Calculated properties

SiH<sub>2</sub>I<sub>2</sub> on the Ni-terminated (100) surface of δ-Ni<sub>2</sub>Si (axes b < a < c) bearing 5.7 Cl atoms per nm², 1.05 nm² cell by RPBE//rev-vdW-DF2 (remark: the same calculation in rev-vdW-DF2 missed its lab check on clean surfaces; an adsorbed state may be short-lived; it may split as it lands; an adsorbate has partly split) → change in adsorption energy from the clean surface (positive if weaker) 1.35 eV
three-step thermal ALD process for Mo<sub>2</sub>N with a Mo(C<sub>6</sub>H<sub>6</sub>)<sub>2</sub> dose, a NH<sub>3</sub> dose and a H<sub>2</sub> dose, in that order, on Mo/N-terminated β-Mo<sub>2</sub>N(001), doses: 10 Pa for 2 s then 100 Pa for 10 s then 100 Pa for 10 s, with 5 s purges by a mean-field microkinetic model on rev-vdW-DF2 (worse than guessing on published processes) (remark: this model missed its lab check; the model lacks some of a nitride's states, so a lack of growth may be false; the model has no sink for the precursor's carbon, so any that stays limits growth; saturation is unsure, as dense layers rebuild the surface; no growth of Mo2N; that may be false, as this functional puts deposition too far uphill; the lack of growth may be false, as a ligand can't leave in the model) → net Mo growth per cycle (100 °C) 0.00 atoms/nm², net N growth per cycle (100 °C) 0.00 atoms/nm²
magnesium and tungsten co-doped tetragonal-phase HfO<sub>2</sub> (P42/nmc), at 6.25% and 6.25% of cation sites, respectively, stress-free, one quasi-random Hf28Mg2W2O64 cell by HSE06 on r²SCAN+rVV10 geometries (remark: the same calculation in r2SCAN+rVV10 missed its lab check; the tetragonal cell is distorted, and is tetragonal only on average) → energy relative to the polar Pca21 phase 27.2 meV per formula unit
wurtzite ZnO (P63mc), interstitial Ni, charge +2, 2 unpaired electrons, no free-carrier scattering, averaged over directions by PBEsol (partly with r²SCAN force constants) + T-matrix and Boltzmann transport (remark: the same calculation in r2SCAN missed its lab check on dopants that give free carriers; the defect's scattering is probably a little low; leaves out scattering by the defect's spin or reorientation) → threshold defect concentration (lowering the lattice thermal conductivity at 300 K by 10%) 1.2e+19 cm⁻³, threshold defect concentration (lowering the lattice thermal conductivity at 300 K by 50%) 2e+20 cm⁻³
HfS<sub>2</sub> monolayer on a polar CuInP<sub>2</sub>Se<sub>6</sub> monolayer, √3×√3 on 1×1 cells, rotated by 30°, the polar layer strained to fit, the polar layer's dipole away from HfS2, which lies on its side without the Cu by rev-vdW-DF2 with spin-orbit coupling (remark: not checked against measurements) → valence band maximum relative to the vacuum above (at Γ in the supercell's folded zone) -5.681 eV, share of the valence band maximum on layer 1 from the bottom 100 %, share of the valence band maximum on layer 2 from the bottom 0.00 %, conduction band minimum relative to the vacuum above (at M in the supercell's folded zone) -5.363 eV, share of the conduction band minimum on layer 1 from the bottom 3 %, share of the conduction band minimum on layer 2 from the bottom 97 %
diffusion of the O self-interstitial along the (-101) twin boundary in monoclinic HfO2, charge -2 by hybrid DFT (HSE06) (remark: the same calculation in r2SCAN missed its lab check; no finite-size charge correction) → migration barrier (along [-10-1]) 1.12 eV
α-cristobalite SiO<sub>2</sub>(101) surface with 4.9 single silanol groups/nm², reaction Si-O-H* + GaMe3 → Si-O-GaMe2* + CH4 (next cycle's ligand exchange; following O-H* + SiCl4 → O-SiCl3* + HCl and then O-SiCl3* + H2O → O-SiCl2(OH)* + HCl and then O-SiCl2(OH)* + H2O → O-SiCl(OH)2* + HCl and then O-SiCl(OH)2* + H2O → O-Si(OH)3* + HCl; the grafted Si is bonded to one O of the surface), 1.63 nm² cell by HSE06-D3(BJ)//r²SCAN+rVV10 with a ωB97M-V cluster correction (remark: not checked against measurements) → adsorption energy before reaction (negative if bound) -0.87 eV, reaction energy (from the separated reactants to the separated products) -1.47 eV, reaction energy (from the separated reactants to the adsorbed products, before desorption) -1.61 eV, desorption energy of the gaseous product 0.13 eV
the reaction hfac* + CH3OH* → Hhfac* + CH3O* on Rh(100), Hhfac: hexafluoroacetylacetone (enol), hfac: hexafluoroacetylacetonate by rev-vdW-DF2 (remark: not checked against measurements) → reaction energy (each species adsorbed separately) -0.37 eV
Si<sub>22</sub>C<sub>22</sub>O<sub>33</sub>H<sub>66</sub> model of organosilicate glass (SiCOH) with a methyl-to-silicon ratio of 1, one Cl2 molecule, at one cell's lowest site, centred 1.9 Å from the nearest atom of the undisturbed glass, closest contact Cl to H 2.66 Å, at rest by r²SCAN+rVV10 (remark: the glass is a bond-switching model; for the intact gas, which may also react with the glass) → harmonic wavenumber of the guest with the glass held still (highest mode) 530 cm-1, harmonic wavenumber of the guest with the glass held still (2nd highest mode) 130 cm-1, harmonic wavenumber of the guest with the glass held still (3rd highest mode) 110 cm-1, harmonic wavenumber of the guest with the glass held still (4th highest mode) 90 cm-1, harmonic wavenumber of the guest with the glass held still (5th highest mode) 70 cm-1, harmonic wavenumber of the guest with the glass held still (6th highest mode) 50 cm-1
beta-Si3N4 (P63/m), V on Si's site, charge +1, no free-carrier scattering, 1e20 defects/cm³, averaged over directions by HSE06 (partly with r²SCAN force constants) + T-matrix and Boltzmann transport (remark: the same calculation in r2SCAN missed its lab check on dopants that give free carriers; the defect's scattering is probably a little low; this method makes the pure crystal's conductivity far too high) → lattice thermal conductivity at 300 K (free paths limited by boundaries to 20 nm) 20.2 W/(m K), lattice thermal conductivity at 300 K (free paths limited by boundaries to 100 nm) 43.2 W/(m K), lattice thermal conductivity at 300 K (free paths limited by boundaries to 1000 nm) 82.0 W/(m K)
amorphous In-Zn oxide (In:Zn = 1:1), O atom (bonded to 3 In; to 3 In and 1 Zn without the defect; 2.59 Å from the defect) at an O vacancy (charge +2; the missing O was bonded to 1 In and 2 Zn; nearest metals Zn at 2.1 Å, Zn at 2.1 Å, In at 2.5 Å, In at 3.4 Å and Zn at 3.5 Å) by DFT (r2SCAN) (remark: not checked against measurements; a learned potential made the glass; without the cell's charged background, about 0.2 eV higher per unit of positive charge; with the core hole its sign may differ) → initial-state O 1s binding-energy shift (relative to its element's mean in the defect-free film) 0.00 eV, initial-state O 1s binding-energy shift (relative to the same atom without the defect) -0.06 eV
amorphous In-Zn-O with In:Zn = 1:5, O atom (bonded to 2 In and 2 Zn; 3.48 Å from the defect) at interstitial H (charge -1; as H on metal; nearest metals Zn at 1.7 Å, Zn at 1.7 Å, Zn at 2.1 Å, Zn at 2.6 Å and In at 3.1 Å) by DFT (r2SCAN) (remark: not checked against measurements; a learned potential made the glass; usually not the lowest form at this charge; without the cell's charged background, about 0.2 eV higher per unit of positive charge; with the core hole its sign may differ) → initial-state O 1s binding-energy shift (relative to its element's mean in the defect-free film) -0.06 eV, initial-state O 1s binding-energy shift (relative to the same atom without the defect) -0.18 eV
amorphous indium gallium zinc oxide with an atomic ratio of In:Ga:Zn = 1:3:6, Ga atom (bonded to 4 O; 3.59 Å from the defect) at interstitial H (charge -1; as H on metal; nearest metals Zn at 1.7 Å, Ga at 1.9 Å, Zn at 2.1 Å, Ga at 2.4 Å and Zn at 2.9 Å) by DFT (r2SCAN) (remark: not checked against measurements; a learned potential made the glass; usually not the lowest form at this charge; without the cell's charged background, about 0.2 eV higher per unit of positive charge; with the core hole its sign may differ) → initial-state Ga 1s binding-energy shift (relative to its element's mean in the defect-free film) 0.31 eV, initial-state Ga 1s binding-energy shift (relative to the same atom without the defect) -0.01 eV
antipolar Pbca HfO<sub>2</sub> co-doped with 12.5% Gd and 6.25% Si on the cation sublattice and charge-compensated by 3.12% vacancies on the O sublattice, stress-free, one quasi-random Hf26Gd4Si2O62 cell by HSE06 on r²SCAN+rVV10 geometries (remark: not checked against measurements; 4f levels left out) → calculated band gap (counting any defect levels) 5.6 eV
a shorted capacitor of wurtzite Ga0.67Sc0.33N (0001) between Rh(111) electrodes, 8 cation planes thick, ordered alloy with zigzag chains of the rarer cation, fcc Rh strained to fit the film, abrupt single-domain model by PBEsol on r²SCAN+rVV10 geometries (remark: not checked against measurements) → out-of-plane electric field in the film (negative if it opposes the polarization) 1.6 MV/cm
beta-Ga2O3 (C2/m), Be on Ga's site next to Sn on Ga's site, in its lowest form at each charge by DD-r²SCAN (remark: not checked against measurements) → lowest principal value of the elastic dipole (positive if it expands the crystal) (charge 0) -2.1 eV, middle principal value of the elastic dipole (positive if it expands the crystal) (charge 0) -2.0 eV, highest principal value of the elastic dipole (positive if it expands the crystal) (charge 0) -0.8 eV
orthorhombic NiSi (No. 62), Al–C complex, with Al substituting for Si and C sitting off-center in the Ni vacancy,, MnP type structure, 96-site supercell, 2.02 Å apart, on lattice sites 2.26 Å apart, sharing 1 host neighbour, C beside 3 Si and 1 Ni by DFT (r2SCAN) → change in the relaxation volume on pairing -0.1 Å³, largest displacement of a host atom 0.22 Å, Bader charge of Al 1.94 e, shortest Al-Ni distance 2.38 Å, displacement of Al off the lattice site 0.52 Å, Bader charge of C -2.56 e
dissociation of adsorbed MoBr<sub>4</sub> into adsorbed MoBr<sub>3</sub> and Br on NH-precovered Mo(110) (10.7 NH per nm²), 1.12 nm² cell by harmonic transition-state theory on RPBE//rev-vdW-DF2 (remark: an adsorbed state may be short-lived; may be too fast, as any rise to the separated fragments isn't counted) → log10 of the forward rate constant in s⁻¹ (200 °C) 12.2, log10 of the forward rate constant in s⁻¹ (300 °C) 12.2, log10 of the forward rate constant in s⁻¹ (400 °C) 12.2
cubic NiSi<sub>2</sub> (No. 225), C at an interstitial site, most stable site, C next to 3 Si and 1 Ni by DFT (r2SCAN) → Bader charge of C -2.37 e, Bader volume of C 13.4 Å³
reaction Al(Me-amd)I* → AlI* + Me-amd* on Al-terminated NiAl(100), Me-amd: N,N'-dimethylacetamidinate by r²SCAN+rVV10//rev-vdW-DF2 (remark: this method puts whole depositions too far uphill) → reaction energy (each species adsorbed separately) -0.04 eV
AlH(CH<sub>3</sub>)/Al<sub>3</sub>Sc(111) adsorption system (Al/Sc-terminated, precovered with 10.3 Sc atoms nm⁻²), 1.16 nm² cell by optB88-vdW//rev-vdW-DF2 (remark: the same calculation in rev-vdW-DF2 missed its lab check on clean surfaces; an adsorbed state may be short-lived) → formation energy (against Al(s) and CH4(g)) -0.87 eV
CH<sub>3</sub>CH(CH<sub>3</sub>)N* on Co/Si-terminated CoSi<sub>2</sub>(110) by optB88-vdW//rev-vdW-DF2 (remark: the same calculation in rev-vdW-DF2 missed its lab check) → formation energy (against CH4(g), NH3(g) and H2(g)) 0.88 eV
sapphire (Al<sub>2</sub>O<sub>3</sub>), Al-site Ga adjacent to Al-site Zr, in its lowest form at each charge by DFT (r2SCAN) (remark: not checked against measurements) → transition level above valence band (+1/-1) 5.27 eV, pressure coefficient of the transition level's height above the valence band (+1/-1) 26 meV/GPa, pressure coefficient of the transition level's depth below the conduction band (+1/-1) 23 meV/GPa
O_i near the a-Al<sub>2</sub>O<sub>3</sub>/a-In<sub>3</sub>GaZn<sub>2</sub>O<sub>8</sub> interface, 3.6 Å into the amorphous Al2O3 from interface 1, bonded to 1 Al + 1 In + 1 O at charge +1, bonded to 3 Al at charge -2 by hybrid DFT (HSE06) (remark: one site in one model; this method missed its lab check) → isotropic O-17 hyperfine coupling of the atom with the most spin (charge state -1) -55.3 MHz